{"formula": "BiNiPd2", "sg": "Pmma", "xc": "DFT-PBE", "largest atomic spin magnetic moment [μ_B]": 0.000}
{"formula": "indium oxide", "sg": "C2/m", "case": "uniaxial ε_[001] = +1%, ε_⊥ = 0", "xc": "DFT-PBEsol", "elastic strain energy [meV/atom]": 0.663, "σ (uniaxial, tension positive) [GPa]": 2.032}
{"formula": "Bi3SbTe6", "case": "ultrathin sheet, uniaxial strain ε_xx = +2%, x ∥ shortest lattice vector", "xc": "DFT-PBEsol", "VBM depth below vacuum [eV]": 5.29}
{"formula": "PdAuBi8", "sg": "C222", "case": "-3% biaxial strain in the (100) plane", "xc": "DFT-r2SCAN", "lattice parameter a [Å]": 6.895, "b [Å]": 12.47, "c lattice constant [Å]": 6.620, "density ρ [g/cm³]": 11.52, "average nearest-neighbor distance [Å]": 2.935, "minimum distance from Au to its nearest neighbors [Å]": 3.016}
{"formula": "BiGa3N4", "sg": "Pm", "xc": "PET-MAD-S 1.6 (machine-learned potential)", "frequency of the lowest Γ-point optical mode (negative values denote imaginary frequencies) [cm-1]": 83.45}
{"formula": "NbMoN", "sg": "P3m1", "xc": "DFT-r2SCAN", "remark": "doubtful: it includes the strain energy of another functional's geometry", "formation enthalpy [eV/atom]": -0.53}
{"formula": "In2PbO4", "sg": "Cc", "xc": "DFT-PBE", "remark": "doubtful", "harmonic average of the effective mass of holes over crystal directions [m_e]": 3.522}
{"formula": "Mg2TiGeO6", "sg": "R3", "case": "-1.6% uniaxial strain along [0001]", "xc": "SCAN", "remark": "doubtful", "harmonic average of the effective mass of holes over crystal directions [m_e]": 1.325}
{"formula": "potassium chloride", "xc": "r²SCAN+rVV10", "Hill-averaged Poisson ratio": 0.275, "v_L (polycrystal) [km s⁻¹]": 4.156, "polycrystalline shear wave velocity [km s⁻¹]": 2.317, "Debye characteristic temperature from elastic data [K]": 246.5, "expt.": "Poisson's ratio 0.27 (sylvite, isotropic polycrystal average), longitudinal speed of sound 3.915 km/s (NaCl structure, polycrystal, derived from elastic constants and density, VRH average), transverse speed of sound 2.18 km/s (sylvite, isotropic polycrystal average), Debye temperature 230 K (sylvite)"}
{"formula": "ordered Ga0.5Al0.5As", "sg": "P3m1", "case": "ε_biax = +3.6% in the (0001) plane", "xc": "revPBE+SOC", "effective mass of electrons [m_e]": 0.13}
{"formula": "WS2", "case": "sheet, +1.6% biaxial strain in its plane", "xc": "DFT-r2SCAN", "elastic strain energy [meV/atom]": 8.448, "average in-plane stress σ_2D (+ tensile, − compressive) [N/m]": 2.886}
{"formula": "VTiO4", "sg": "I-4m2", "case": "ε_biax = +3.6% in the (001) plane", "xc": "DFT-PBE", "lattice parameter a [Å]": 3.907, "c lattice constant [Å]": 9.132, "density ρ [g/cm³]": 3.878, "average nearest-neighbor distance [Å]": 1.949, "minimum distance from O to its nearest neighbors [Å]": 1.920, "longest O–X distance (X = first-shell neighbor) [Å]": 1.987}